Computed values

## simple cubic Bi (space group No. 221)
r²SCAN+rVV10 results
unscreened plasma energy of free electrons: 11.56 eV
lowest plasmon: 5.23 eV
plasmonic quality −ε1/ε2 at 633 nm: 17
sunlight absorbed by an opaque piece: 2 %
daylight through a 10 nm film: 28 %
mean interband ε2 from 800 to 2500 nm: 2.8

## CuAuSb (space group No. 129)
r2SCAN meta-GGA results
unscreened plasma energy of free electrons: 7.18 eV
least unscreened plasma energy over polarisations: 6.73 eV
lowest plasmon: 13.79 eV
plasmonic quality −ε1/ε2 at 633 nm: 0.51
sunlight absorbed by an opaque piece: 29 %
daylight through a 10 nm film: 17 %

## Sc3FePd2 (space group No. 123)
r2SCAN meta-GGA results
unscreened plasma energy of free electrons: 5.37 eV
least unscreened plasma energy over polarisations: 4.61 eV
lowest plasmon: 11.20 eV
plasmonic quality −ε1/ε2 at 633 nm: 0.42
sunlight absorbed by an opaque piece: 40 %
daylight through a 10 nm film: 40 %

## AuZnIn (space group No. 216)
r2SCAN meta-GGA results
unscreened plasma energy of free electrons: 8.58 eV
lowest plasmon: 8.52 eV
plasmonic quality −ε1/ε2 at 633 nm: 1.9
sunlight absorbed by an opaque piece: 20 %
daylight through a 10 nm film: 35 %
mean interband ε2 from 800 to 2500 nm: 22

## LaZnBi2 (space group I4/mmm)
r²SCAN+rVV10 results
unscreened plasma energy of free electrons: 4.37 eV
least unscreened plasma energy over polarisations: 1.61 eV
lowest plasmon: 12.56 eV
sunlight absorbed by an opaque piece: 40 %
daylight through a 10 nm film: 17 %
width of hyperbolic range: 0.08 eV

## Sc4SeS3 (space group No. 194)
r2SCAN meta-GGA results
unscreened plasma energy of free electrons: 2.92 eV
least unscreened plasma energy over polarisations: 2.16 eV
lowest plasmon: 2.72 eV
width of clear window above plasmon: 0.00 eV
plasmonic quality −ε1/ε2 at 633 nm: 2.1
sunlight absorbed by an opaque piece: 35 %

## Zr2NiRu (space group No. 123)
r2SCAN meta-GGA results
unscreened plasma energy of free electrons: 3.41 eV
lowest plasmon: 13.53 eV
sunlight absorbed by an opaque piece: 44 %
daylight through a 10 nm film: 26 %
width of hyperbolic range: 0.00 eV
mean interband ε2 from 800 to 2500 nm: 41

## Ti4NiIr (space group No. 123)
r2SCAN meta-GGA results
unscreened plasma energy of free electrons: 3.93 eV
least unscreened plasma energy over polarisations: 2.79 eV
lowest plasmon: 14.78 eV
sunlight absorbed by an opaque piece: 41 %
daylight through a 10 nm film: 16 %
width of hyperbolic range: 0.00 eV

## Y7In3N2 (space group Cmmm)
r2SCAN meta-GGA results
unscreened plasma energy of free electrons: 2.12 eV
least unscreened plasma energy over polarisations: 1.94 eV
lowest plasmon: 8.41 eV
sunlight absorbed by an opaque piece: 51 %
daylight through a 10 nm film: 25 %
width of hyperbolic range: 0.00 eV

## PdCu4Au (space group No. 216)
r2SCAN meta-GGA results
unscreened plasma energy of free electrons: 6.68 eV
plasmonic quality −ε1/ε2 at 633 nm: 0.24
sunlight absorbed by an opaque piece: 32 %
daylight through a 10 nm film: 20 %
mean interband ε2 from 800 to 2500 nm: 19

## BaZnAl2 (space group No. 160)
r2SCAN meta-GGA results
unscreened plasma energy of free electrons: 3.75 eV
least unscreened plasma energy over polarisations: 2.93 eV
lowest plasmon: 10.43 eV
plasmonic quality −ε1/ε2 at 633 nm: 0.06
sunlight absorbed by an opaque piece: 42 %
daylight through a 10 nm film: 25 %

## Ca6ZnIn (space group I4/mmm)
r2SCAN meta-GGA results
unscreened plasma energy of free electrons: 3.37 eV
least unscreened plasma energy over polarisations: 2.89 eV
lowest plasmon: 9.57 eV
plasmonic quality −ε1/ε2 at 633 nm: 2.0
sunlight absorbed by an opaque piece: 28 %
daylight through a 10 nm film: 61 %